DFT results

formula & symmetry & theory & formation energy [eV per atom] \\
\hline
GdSb$_{2}$ & Cmce & r2SCAN+rVV10 & -0.89 \\
In$_{31}$TiN$_{32}$ & Pm-3m & r2SCANh & 0.04 \\